DFT results

* indium chromium vanadium oxide (InCr2VO6) in R3: r2SCAN+U shifted to the HSE06 gap E_onset (direct absorption, α = 1/μm) 3.26 eV, calculated onset energy in excess of the band gap Eg 0.04 eV, E_onset (direct absorption, α = 10/μm) 3.84 eV, direct optical absorption coefficient α at λ = 589 nm 0.00 per μm, theoretical maximum power conversion efficiency of a 0.5 μm thick solar cell from direct absorption 1.5 %
* hexagonal Nb5Ge3: DFT-r2SCAN σ_abs/V for a small spherical nanoparticle in water at λ = 400–700 nm 12 μm²/μm³, σ_abs/V for a small spherical nanoparticle in water at λ = 700–1350 nm 4.3 μm²/μm³
* C8H10N4O4 in P-1: DFT-HSE06 calculated Eg (direct) 3.74 eV, calculated band gap in the presence of spin-orbit coupling 3.74 eV
* C14H12F2MnO6 in P21/c: r2SCAN+rVV10 electron effective mass 2.80 m_0